compound, space group, case, theory, remark, principal ⁵¹V hyperfine value (smallest in size) [MHz], principal ⁵¹V hyperfine value (middle in size) [MHz], principal ⁵¹V hyperfine value (largest in size) [MHz], core-polarization part of the isotropic ⁵¹V hyperfine coupling [MHz]
monoclinic zirconium dioxide, -, "vanadium replacing Zr, charge +2, spin 1/2, about C1 symmetry, nucleus: V with 6 O at 1.71 to 2.35 Å, part of the defect, 2.86 Å from the atom with the most spin", HSE06, "transition-metal guests' couplings missed their lab check; a lower, rearranged state exists", -2.07, -4.18, -5.62, 5.23
monoclinic hafnia, P2₁/c, "vanadium replacing Hf, charge 0, spin 1/2, about C1 symmetry, nucleus: V with 7 O at 1.84 to 2.34 Å, part of the defect and with the most spin", HSE06, "transition-metal guests' couplings missed their lab check; the orbital term is left out, and may be large", 68.4, -147, -313, -260